Calculated properties

We ran DFT-r2SCAN on the (100) facet of Ca2Zn3 [Immm] (8.8 Å thick layer) and found that its surface energy per unit area is 0.87 J m⁻².

We ran vdW-DF3-opt2 on a germanium-for-nickel substitution (Ge_Ni) in delta-Al3Ni2 (on 1 of 12 sublattice sites) and found that its electronic DOS in a window of about ±0.4 eV centered on the Fermi energy is 0.227 states/eV per atom.

When the (11-20) facet of hexagonal tantalum diboride (4.6 Å thick layer) is calculated with DFT-r2SCAN, the average nearest-neighbor distance ⟨d_NN⟩ is 1.980 Å, the height difference between the highest and lowest nuclei in the film is 3.092 Å and the minimum distance between any two atoms is 1.758 Å.

We ran MACE-MPA-0 (machine-learned potential) on a neutral Ti interstitial in Ti4MnSe8 [I-4m2] (26-atom cell, from the pure elements) and found that its E_f is -1.02 eV.

When the (110) surface of Y5Au4Al [P4/mmm] (10.1 Å film) is calculated with GAM, the calculated energy band gap is 0.00 eV.

We ran DFT-PBEsol on AgCu2AsS4 [Fmm2] and found that its average volume per atom is 19.1 Å3/atom.

We ran MGGAC on BFN [Fm-3m] (remark: not the ground state; doubtful) and found that its harmonic mean of the directional hole effective masses is 0.715 m0.

We ran DFT-PBEsol on a neutral lanthanum antisite on the indium site (La_In) (next to 6 In, 6 La and 2 Sr) in SrLa5In6 [Immm] (24 atoms per supercell) and found that its electronic DOS in a window of about ±0.4 eV centered on the Fermi energy is 0.849 states/eV per atom.

When the (110) facet of TiV5 [C2/m] (14.5 Å thick layer) is calculated with r2SCAN+rVV10, the electronic DOS in a window of about ±0.2 eV centered on the Fermi energy is 1.360 states/eV per atom.

We ran HSE03 on the (100) facet of Hf2Nb2CN2 [Imm2] (8.8 Å thick layer) and found that its calculated energy band gap is 0.00 eV.

When a gallium-for-zinc substitution (Ga_Zn) in AgCuZnGeTe4 [I-4] (on 1 of 5 sublattice sites) is calculated with DFT-PBEsol, the energy of substitution is 0.28 eV.

When a manganese-for-tantalum substitution (Mn_Ta) in Ba2LaTaO6 [R-3] (on 1 of 4 sublattice sites) is calculated with DFT-r2SCAN, the total magnetization of the cell is 4 Bohr magnetons and the largest atomic spin magnetic moment is 2.646 Bohr magnetons.

We ran DFT-r2SCAN on the (010) surface of TaNbMoP3 [Amm2] (6.5 Å film) (remark: doubtful: the cells may differ in a second way, such as a distortion that only some of them made, so their differences needn't come from the stated change) and found that its surface energy per unit area is 2.36 J m⁻².

We ran N12 on the (001) facet of La3Ni2Si3 [Cmcm] (7.6 Å thick layer) and found that its calculated energy band gap is 0.00 eV.

We ran r2SCAN+D3(BJ) on a 2D sheet of LiTlCl4 [C2/m] (3-layer stack) and found that its electron affinity (EA) is 5.79 eV.

When LaPd3Sn [Imma] is calculated with DFT-HSE06, the ΔE_f is -0.87 eV per atom.